First-principles data

rev-vdW-DF2 predicts that MoO2Cl2 adsorbed on TiN(111), with a full layer of F in the places of the next N (coverage 1.08 per nm², intact) (remark: partly dissociated, with a bond stretched by over 18%; an idealized termination; at best metastable, as a reacted form is lower in r2SCAN+rVV10; a bond of the surface opens) has a length of the shortest adsorbate-to-surface O-Ti bond of 1.98 Å.